Computed values

| Formula | Case | Theory | Remark | Clamped static relative permittivity perpendicular to the c axis | ε_∥(0) for E ∥ c at fixed strain |
|---|---|---|---|---|---|
| (Zn, Nb)-codoped w-GaN with Zn on 4.17% and Nb on 2.08% of cation sites | zero external stress, random alloy modelled by one Ga45Zn2NbN48 SQS | HSE06 | not checked against measurements | 9.66 | 10.90 |
| (Mg, Si)-codoped w-AlN with Mg on 16.7% and Si on 16.7% of cation sites | (0001) thin film under +1% biaxial strain, one quasirandom Al32Mg8Si8N48 supercell | r²SCAN | not checked against measurements | 8.33 | 9.58 |